Compound & Symmetry & System & Method & WF [eV] \\
\hline
Rh5CuAl6 & Immm & (001) surface, 6.4 Å film & PBEsol & 4.9 \\
tetragonal Ni3Pd(110) & #123 & 5.5 Å thick & mBEEF & 4.9 \\
cubic Ru2GeSi(110) & #225 & 6.3 Å thick & PBEsol & 4.9 \\
monoclinic Zn2AgPd8(100) & #12 & 19.6 Å thick & optPBE-vdW & 4.9 \\
tetragonal Al4PtGe(101) & #123 & 13.8 Å thick & PBEsol & 4.0 \\
V2Ti & - & thin (110)-oriented layer, approximately 9 Å thick, with Hf on the outermost Ti sites & r2SCAN & 4.5 \\
tetragonal NiPt2(100) & #139 & 6.8 Å thick & PBEsol & 5.0 \\
cubic NiRuSc2(110) & #225 & 6.7 Å thick & HISS & 4.0 \\